IrO2 (P42/mnm), neutral O vacancy, 24-atom cell, Ir-rich by PBEsol => formation energy 2.27 eV
(11-20)-oriented InGaZnO4 surface (R3m), 5.0 Å film by PBE => electron affinity 4.73 eV
Al3PAs2 (Cm), Mg replacing Al (site 2 of 6), 1 in 18 by r2SCAN => lattice constant a 17.36 Å, lattice constant b 3.974 Å, lattice constant c 7.944 Å, mean distance from the doped site to its 4 nearest neighbours 2.536 Å, change in volume per atom 0.921 %
CsRbPtI6 (F-43m) by PBE (remark: doubtful: the gap is so narrow that the bands may be inverted) => hole mass (harmonic mean over directions) 0.757 m_e
CdHgZn2Cl8, sheet by PBE+D4+U (remark: doubtful: it includes the strain energy of another functional's geometry) => energy of mixing from CdZnCl4 and HgZnCl4 as such sheets 0.660 meV/atom
Na2CoAlO4 (C2/m), neutral vacant O site (next to 2 Al and 1 Co), 32-atom cell, from the pure elements by revPBE (remark: doubtful: it includes the strain energy of another functional's geometry) => formation energy 4.90 eV
ThSe3 (P21/m) by r2SCAN+D3(BJ) => shear modulus (Hill average) 16.61 GPa, Young's modulus (Hill average) 42.33 GPa, Poisson's ratio (Hill average) 0.274
(010)-oriented WSiGe surface (Pmmn), 12.1 Å film by revPBE (remark: doubtful: it includes the strain energy of another functional's geometry) => surface energy 1.78 J/m2
(0001)-oriented Mn3Ir surface (P6_3/mmc), 8.0 Å film by RPBE (remark: doubtful) => density of states within about 0.2 eV of the Fermi level 1.265 states/eV per atom
Mo4S7Se (P3m1) by LDA (remark: doubtful: it includes the strain energy of another functional's geometry) => formation energy -1.04 eV/atom
(100)-oriented GaAl2As3 surface (Imm2), 4.1 Å film by PBE => electron affinity 3.67 eV
BiSbSTe2, P replacing Te (next to 2 Bi and 1 Sb) in a sheet, 12.5% P by PBEsol (remark: doubtful) => net spin moment of the cell 0.353 μB, largest spin moment on one atom 0.027 μB